## AlBN2 [P3m1], under 20 GPa
LDA results
electron effective mass m*: 0.65 m₀

## Sn2HfZrO6 [P4/mmm]
PBEsol results
remark: doubtful
electron effective mass m*: 0.24 m₀

## Ba2ZrSnO6 [P4/mmm], +2.4% biaxial strain in the (001) plane, other dimensions held
LDA results
electron effective mass m*: 0.29 m₀

## SnHfO4 [P-421m], [110] axis strained uniaxially by -3%
r2SCAN+rVV10 results
electron effective mass m*: 0.44 m₀

## SrCaTi2O6 [I-42m], (001) in-plane biaxial strain of -3.6%, no out-of-plane cell relaxation
BLYP results
remark: doubtful
electron effective mass m*: 0.89 m₀

## Sb2Se2Te, free-standing 2D crystal, εyy = +2.25%, other strain components zero, y in-plane and ⊥ shortest lattice vector
r2SCAN+D4 results
electron effective mass m*: 0.12 m₀

## ordered Ge0.25Si0.75 [P3m1], under biaxial strain of +1.5% in the (0001) plane
GFN1-xTB (tight binding) results
electron effective mass m*: 0.31 m₀

## ScGa2AlN4 [P3m1]
PBE results
electron effective mass m*: 0.23 m₀

## HfTi3O8 [P2/m], -1.5% biaxial strain in the (001) plane
PBEsol results
remark: doubtful
electron effective mass m*: 0.83 m₀

## cubic trilithium bismuthide [Fm-3m], [111] axis strained uniaxially by -2.25%
PBEsol results
electron effective mass m*: 0.35 m₀

## lead metastannate (PbSnO3) [P4mm]
PBEsol results
electron effective mass m*: 0.27 m₀

## ordered W0.5Mo0.5S2 [Pm], under biaxial strain of +0.75% in the (001) plane
rev-vdW-DF2 results
remark: doubtful
electron effective mass m*: 0.63 m₀

## Hf3Si3N8 [Imm2]
PBE results
electron effective mass m*: 0.47 m₀

## KCu2NbSe4 [Ama2], under biaxial strain of -0.8% in the (001) plane
PBE results
remark: doubtful
electron effective mass m*: 1.43 m₀

## BaSrZr2O6 [P4/mmm], under biaxial strain of +1.2% in the (001) plane
LDA results
electron effective mass m*: 0.48 m₀

## aluminum orthoniobate (AlNbO4) [P-4m2]
SCAN results
remark: doubtful
electron effective mass m*: 0.75 m₀

## RbOH [Cmcm], -2% biaxial strain in the (001) plane
PBE results
electron effective mass m*: 0.46 m₀

## GeBi3SbS7 [P3m1], under biaxial strain of -3% in the (0001) plane
rev-vdW-DF2 results
electron effective mass m*: 0.23 m₀

## Na2BiNbO6 [R-3], under 2 GPa
r2SCAN results
electron effective mass m*: 0.44 m₀

## IrAsS [Pmn21]
BLYP results
electron effective mass m*: 0.52 m₀

## Hg3S2Se [C2]
LDA results
electron effective mass m*: 0.96 m₀

## YGa2N3 [P-3m1], constrained to the YSc2N3 lattice
LDA results
electron effective mass m*: 0.25 m₀

## calcite-type zinc(II) carbonate, constrained to the NiCO3 lattice
PBEsol results
electron effective mass m*: 0.72 m₀

## BaCaHfTiO6 [I-4], at 10 GPa
LDA results
electron effective mass m*: 2.05 m₀